First-principles data

[transition-state theory on r2SCAN+rVV10] amorphous Si3N4 with surface densities of 4.3 NH2 and 4.3 NH per nm², reaction N-H* + HfCl4 → N-HfCl3* + HCl at a full inhibitor layer of trichloro(propyl)silane (bound by Si(nPr)Cl3 + H* → SiC3H7Cl2* + HCl; 2.6 per nm²), less one molecule per cell,, lateral cell area 1.16 nm², under 10 Pa of gas (remark: not checked against measurements; an unconfirmed saddle; its edge-sharing tetrahedra may be unusually reactive; one patch of a glass that a learned potential made; the slab has a lower form; with estimated vibrations): log10 of the net rate per site in s⁻¹ at 150 °C, ignoring competing reactions = -13.6, log10 of the net rate per site in s⁻¹ at 250 °C, ignoring competing reactions = -11.4, log10 of the net rate per site in s⁻¹ at 350 °C, ignoring competing reactions = -9.8